DFT results

Crystal & Case & Theory & Remark & Result \\
\hline
Ta4Cl16F4(s) → Ta4Cl16F4(g) & molecular solid, space group: I-4, formula units per primitive cell: 1 & rev-vdW-DF2 & this method missed its lab check on differences between like compounds; this functional's sublimation energies depend on the pseudopotentials & sublimation energy at 0 K without ZPE 147.2 kJ mol⁻¹; enthalpy of sublimation at 298 K 142.2 kJ mol⁻¹; energy cost of breaking up the lattice into free molecules without geometry relaxation 152.0 kJ mol⁻¹; energy change on relaxing an isolated molecule from its crystal geometry -4.7 kJ mol⁻¹ \\
the sublimation 1/2 Cu2(C15H28N3)2(s) → CuC15H28N3(g) (C15H28N3 has SMILES CN(C)C(=NC1CCCCC1)[N-]C1CCCCC1) & molecular crystal, space group P-1, 2 formula units per primitive cell & r²SCAN-D4//rev-vdW-DF2 & the same calculation in rev-vdW-DF2 missed its lab check on differences between like compounds & sublimation energy at 0 K without ZPE 328.8 kJ mol⁻¹; sublimation enthalpy at 298 K from the static energy with a −2RT correction 323.8 kJ mol⁻¹ \\
sublimation Al2(OtBu)6(s) → Al2(OtBu)6(g) & molecular crystal, space group P-1, 1 formula unit per primitive cell, hypothetical packing copied from the In analogue, an ordered model of a disordered crystal & r²SCAN+rVV10//rev-vdW-DF2 & the same calculation in rev-vdW-DF2 missed its lab check on differences between like compounds & sublimation energy at 0 K without ZPE 138.7 kJ mol⁻¹; enthalpy of sublimation at 298 K 135.6 kJ mol⁻¹ \\
solid C8H12Si (SMILES C=C[Si](C=C)(C=C)C=C) & molecular crystal, orthorhombic, Pbca, Z = 8 & r²SCAN+rVV10//rev-vdW-DF2 & the same calculation in rev-vdW-DF2 missed its lab check on differences between like compounds & sublimation energy at 0 K without ZPE 70.2 kJ mol⁻¹; enthalpy of sublimation at 298 K 65.6 kJ mol⁻¹ \\
solid Ga(C8H19Sb)(tBu)3 (C8H19Sb has SMILES C[CH2][Sb]([CH2]C)[C](C)(C)C) & molecular crystal, sp. gr. P21/c, Z(primitive) = 4 & r²SCAN-D4//rev-vdW-DF2 & the same calculation in rev-vdW-DF2 missed its lab check on differences between like compounds & sublimation energy at 0 K without ZPE 111.4 kJ mol⁻¹; sublimation enthalpy at 298 K from the static energy with a −2RT correction 106.5 kJ mol⁻¹; D4 dispersion correction to the static sublimation energy 80.6 kJ mol⁻¹ \\
solid Ti(C5H4SiMe3)(C7H7) (C5H4SiMe3 has SMILES C[Si](C)(C)c1cc[cH-]c1, C7H7 has SMILES C1=CC=C[CH-]C=C1) & hypothetical molecular crystal, P21/c, primitive cell containing 4 f.u., structure prototype: the Zr analog & r²SCAN+rVV10//rev-vdW-DF2 & the same calculation in rev-vdW-DF2 missed its lab check on differences between like compounds & sublimation energy at 0 K without ZPE 114.6 kJ mol⁻¹; enthalpy of sublimation at 298 K 109.1 kJ mol⁻¹ \\
the sublimation 1/4 Nb4Cl16F4(s) → NbCl4F(g) & molecular crystal, space group P-1, 1 formula unit per primitive cell & r²SCAN+rVV10//rev-vdW-DF2 & the same calculation in rev-vdW-DF2 missed its lab check on differences between like compounds & sublimation energy at 0 K without ZPE 100.7 kJ mol⁻¹; enthalpy of sublimation at 298 K 96.2 kJ mol⁻¹ \\
solid Ga(C3H9OP)Cl3 (C3H9OP has SMILES CP(C)(C)=O) & molecular crystal, space group Cc, 2 formula units per primitive cell & PBE0-D4//rev-vdW-DF2 & the same calculation in rev-vdW-DF2 missed its lab check on differences between like compounds & sublimation energy at 0 K without ZPE 128.8 kJ mol⁻¹; enthalpy of sublimation at 298 K 124.8 kJ mol⁻¹; D4 dispersion correction to the static sublimation energy 84.2 kJ mol⁻¹ \\
solid Sr(C14H23)2(thf) (C14H23 has SMILES CC(C)c1cc(C(C)C)c(C(C)C)[cH-]1) & molecular crystal, sp. gr. C2/c, Z(primitive) = 2 & r²SCAN+rVV10//rev-vdW-DF2 & the same calculation in rev-vdW-DF2 missed its lab check on differences between like compounds & sublimation energy at 0 K without ZPE 187.3 kJ mol⁻¹; sublimation enthalpy at 298 K from the static energy with a −2RT correction 182.4 kJ mol⁻¹ \\
sublimation 1/2 In2(C2H6NO)2(Me)4(s) → InC4H12NO(g) (C2H6NO has SMILES CN(C)[O-]) & hypothetical molecular crystal, P21/c, primitive cell containing 2 f.u., structure prototype: the Ga analog & PBE0-D4//rev-vdW-DF2 & the same calculation in rev-vdW-DF2 missed its lab check on differences between like compounds; the real compound may be bridged, and far less volatile & sublimation energy at 0 K without ZPE 128.7 kJ mol⁻¹; enthalpy of sublimation at 298 K 122.2 kJ mol⁻¹ \\
sublimation 1/2 Al2(mmp)2Cl4(s) → AlC5Cl2H11O2(g) & hypothetical molecular crystal, P21/c, primitive cell containing 2 f.u., structure prototype: the Ga analog & PBE0-D4//rev-vdW-DF2 & the same calculation in rev-vdW-DF2 missed its lab check on differences between like compounds & sublimation energy at 0 K without ZPE 173.1 kJ mol⁻¹; sublimation enthalpy at 298 K from the static energy with a −2RT correction 168.1 kJ mol⁻¹ \\
solid Zr(C13H14Si)(NMe2)2 (C13H14Si has SMILES c1c[cH-]c([Si]2(c3cc[cH-]c3)CCC2)c1) & molecular crystal, sp. gr. P-1, Z(primitive) = 2 & r²SCAN-D4//rev-vdW-DF2 & the same calculation in rev-vdW-DF2 missed its lab check on differences between like compounds & sublimation energy at 0 K without ZPE 109.0 kJ mol⁻¹; sublimation enthalpy at 298 K from the static energy with a −2RT correction 104.1 kJ mol⁻¹; D4 dispersion correction to the static sublimation energy 76.8 kJ mol⁻¹ \\
sublimation 1/2 Mg2(dmamp)2(acac)2(s) → MgC11H21NO3(g) & molecular solid, space group: P-1, formula units per primitive cell: 1 & PBE0-D4//rev-vdW-DF2 & the same calculation in rev-vdW-DF2 missed its lab check on differences between like compounds & sublimation energy at 0 K without ZPE 182.1 kJ mol⁻¹; enthalpy of sublimation at 298 K 176.4 kJ mol⁻¹ \\
solid C14H36N8Si (SMILES CN(C)C(=N[Si](N=C(N(C)C)N(C)C)(N(C)C)N(C)C)N(C)C) & hypothetical molecular crystal, P21/c, primitive cell containing 4 f.u., structure prototype: the Ge analog & PBE0-D4//rev-vdW-DF2 & the same calculation in rev-vdW-DF2 missed its lab check on differences between like compounds & sublimation energy at 0 K without ZPE 108.2 kJ mol⁻¹; sublimation enthalpy at 298 K from the static energy with a −2RT correction 103.2 kJ mol⁻¹; D4 dispersion correction to the static sublimation energy 124.9 kJ mol⁻¹ \\
Fe2(CO)6(S2) crystal & molecular crystal, sp. gr. P-1, Z(primitive) = 2 & r²SCAN+rVV10//rev-vdW-DF2 & the same calculation in rev-vdW-DF2 missed its lab check on differences between like compounds & sublimation energy at 0 K without ZPE 97.5 kJ mol⁻¹; enthalpy of sublimation at 298 K 92.8 kJ mol⁻¹ \\
solid B3N3H12 (SMILES [BH2-]1[NH2+][BH2-][NH2+][BH2-][NH2+]1) & molecular crystal, space group Pbcm, 4 formula units per primitive cell & r²SCAN+rVV10//rev-vdW-DF2 & the same calculation in rev-vdW-DF2 missed its lab check on differences between like compounds & sublimation energy at 0 K without ZPE 122.9 kJ mol⁻¹; enthalpy of sublimation at 298 K 118.3 kJ mol⁻¹ \\
sublimation 1/2 Hf2(dmap)2(OiPr)6(s) → HfC14H33NO4(g) & molecular crystal (hypothetical), prototype: Zr analogue, space group: P-1, f.u. per primitive cell: 2, disorder: approximated by an ordered model & PBE0-D4//rev-vdW-DF2 & the same calculation in rev-vdW-DF2 missed its lab check on differences between like compounds & sublimation energy at 0 K without ZPE 141.0 kJ mol⁻¹; sublimation enthalpy at 298 K from the static energy with a −2RT correction 136.1 kJ mol⁻¹ \\
solid Ni(C14H23)2 (C14H23 has SMILES CC(C)c1cc(C(C)C)c(C(C)C)[cH-]1) & molecular crystal, space group P-1, 1 formula unit per primitive cell & rev-vdW-DF2 & this method missed its lab check on differences between like compounds; this functional's sublimation energies depend on the pseudopotentials & sublimation energy at 0 K without ZPE 149.2 kJ mol⁻¹; enthalpy of sublimation at 298 K 146.2 kJ mol⁻¹; energy cost of breaking up the lattice into free molecules without geometry relaxation 160.1 kJ mol⁻¹; energy change on relaxing an isolated molecule from its crystal geometry -10.9 kJ mol⁻¹ \\
sublimation 1/3 In3(C2H6Sb)3(Me)6(s) → InC4H12Sb(g) (C2H6Sb has SMILES [CH3][Sb-][CH3]) & molecular crystal, sp. gr. P21/c, Z(primitive) = 4 & PBE0-D4//rev-vdW-DF2 & the same calculation in rev-vdW-DF2 missed its lab check on differences between like compounds & sublimation energy at 0 K without ZPE 145.0 kJ mol⁻¹; enthalpy of sublimation at 298 K 137.9 kJ mol⁻¹ \\
the sublimation Zn4(C5H9O)4(Et)4(s) → Zn4(C5H9O)4(Et)4(g) (C5H9O has SMILES [O-]C1CCCC1) & molecular crystal, space group P21, 2 formula units per primitive cell & r²SCAN+rVV10//rev-vdW-DF2 & the same calculation in rev-vdW-DF2 missed its lab check on differences between like compounds & sublimation energy at 0 K without ZPE 191.4 kJ mol⁻¹; sublimation enthalpy at 298 K from the static energy with a −2RT correction 186.4 kJ mol⁻¹ \\
solid Co(C12H20P)(acac) (C12H20P has SMILES CC(C)(C)c1ccc(C(C)(C)C)[p-]1) & molecular crystal, space group P-1, 2 formula units per primitive cell & r²SCAN+rVV10//rev-vdW-DF2 & the same calculation in rev-vdW-DF2 missed its lab check on differences between like compounds & sublimation energy at 0 K without ZPE 134.3 kJ mol⁻¹; sublimation enthalpy at 298 K from the static energy with a −2RT correction 129.3 kJ mol⁻¹ \\
solid Hf(C14H18Si2)(NEt2)2 (C14H18Si2 has SMILES C[Si]1(C)c2ccc[c-]2[Si](C)(C)c2ccc[c-]21) & hypothetical molecular crystal, P21/c, primitive cell containing 4 f.u., structure prototype: the Zr analog & PBE0-D4//rev-vdW-DF2 & the same calculation in rev-vdW-DF2 missed its lab check on differences between like compounds & sublimation energy at 0 K without ZPE 119.3 kJ mol⁻¹; sublimation enthalpy at 298 K from the static energy with a −2RT correction 114.4 kJ mol⁻¹; D4 dispersion correction to the static sublimation energy 146.2 kJ mol⁻¹ \\
solid Ta(C2H6NO)2(NMe2)3 (C2H6NO has SMILES CN(C)[O-]) & molecular crystal, sp. gr. P21/c, Z(primitive) = 4 & rev-vdW-DF2 & this method missed its lab check on differences between like compounds; this functional's sublimation energies depend on the pseudopotentials & sublimation energy at 0 K without ZPE 106.0 kJ mol⁻¹; sublimation enthalpy at 298 K from the static energy with a −2RT correction 101.1 kJ mol⁻¹; energy cost of breaking up the lattice into free molecules without geometry relaxation 109.6 kJ mol⁻¹; energy change on relaxing an isolated molecule from its crystal geometry -3.5 kJ mol⁻¹ \\
solid Ru(C12H13)(C5H5) (C12H13 has SMILES C1=CC(CCc2ccc[cH-]2)=CC1) & molecular crystal (hypothetical), prototype: Fe analogue, space group: P21/c, f.u. per primitive cell: 4, disorder: approximated by an ordered model & PBE0-D4//rev-vdW-DF2 & the same calculation in rev-vdW-DF2 missed its lab check on differences between like compounds & sublimation energy at 0 K without ZPE 115.9 kJ mol⁻¹; sublimation enthalpy at 298 K from the static energy with a −2RT correction 110.9 kJ mol⁻¹; D4 dispersion correction to the static sublimation energy 121.2 kJ mol⁻¹ \\